Calculated properties

1. HfZr3P2 (I4mm), on the lattice of HfTi3P2: GGA-PBEsol resistivity at 300 K 19.3 μΩ cm
2. Y2SiS (I41/amd): GGA-PBEsol resistivity at 300 K 32.2 μΩ cm